First-principles data

monoclinic KAl2NbO6 (#15) by DFT (PBEsol) => CBM effective mass 0.71 m0